Calculated properties

revTPSS gives a neutral missing W atom (v_{W}) in 2H-tungsten disulphide (W-rich case, periodic cell with 24 atoms) (remark: doubtful: it includes the strain energy of another functional's geometry) an E_form of 6.48 eV. MACE-MPA-0 (machine-learned potential) gives a neutral missing O atom (v_{O}) (site 1 of 3) in orthorhombic diarsenic pentoxide (Fdd2) (O-rich case, periodic cell with 28 atoms) an E_form of 0.39 eV. PBE predicts that a neutral Sn vacancy (next to 2 Ge, 1 Si and 1 Sn) in SnGeSi (Pm) (24-atom cell, from the pure elements) (remark: doubtful) has an E_form of 2.18 eV. PET-OMat-S (machine-learned potential) predicts that a neutral Al-on-Ga antisite (site 1 of 4) in InGa4AlN6 (P3m1) (36-atom cell, from the pure elements) has an E_form of -1.83 eV.